{"compound": "trigonal Ba1 Li2 Mn1 O8 V2", "space_group": "P3̄", "method": "r2SCAN+U", "mean Bader charge (Li) [e]": 0.90, "mean Bader charge (Ba) [e]": 1.62, "mean Bader charge (Mn) [e]": 1.63, "mean Bader charge (V) [e]": 2.24, "mean Bader charge (O) [e]": -1.19}
{"compound": "rhombohedral Bi2 Ca1 Se4", "space_group": "R3̄m", "method": "r²SCAN", "r2SCAN gap without the coupling [eV]": 1.10}
{"compound": "triclinic Cr4 F11 O1", "space_group": "P1", "method": "r2SCAN+U", "energy above hull [meV/atom]": 30, "density [g/cm³]": 3.93}
{"compound": "orthorhombic Sc6 Sn1 Zn5", "space_group": "Cmmm", "method": "r²SCAN", "plasma frequency [eV]": 2.77, "rms Fermi velocity [×10⁵ m/s]": 2.64, "resistivity times mean free path [×10⁻¹⁶ Ω m²]": 19.4, "lowest plasma frequency [eV]": 2.47, "highest plasma frequency [eV]": 2.92, "resistivity times mean free path along best axis [×10⁻¹⁶ Ω m²]": 17.3}